[r2SCAN] FeRhPtCu (F-43m): net magnetization = 1.11 μB/atom
[r2SCAN] Sc6SiTe2 (Pnma): net magnetization = 0.00 μB/atom
[r2SCAN] Ag2Cu2AsO6 (C2/m): net magnetization = 0.00 μB/atom
[r2SCAN] Hf4V3Mn5 (Amm2): net magnetization = 0.38 μB/atom
[r2SCAN] Fe2IrPt8 (C2/m): net magnetization = 0.84 μB/atom
[r2SCAN+U+rVV10] cesium manganese triiodide (P6_3/mmc): net magnetization = 0.00 μB/atom
[r2SCAN] K6LiFe24S26Cl (Pmm2): net magnetization = 0.00 μB/atom
[r2SCAN+U] CuCoV4O12 (P1): net magnetization = 0.00 μB/atom
[r2SCAN] Ba3Sn (P63/m): net magnetization = 0.00 μB/atom
[r2SCAN] La5Sn2Bi (I4/mcm): net magnetization = 0.48 μB/atom
[r2SCAN] Hf4VRu5 (P4/mmm): net magnetization = 0.00 μB/atom
[r2SCAN+U] K4U3O10 (Cmmm): net magnetization = 0.06 μB/atom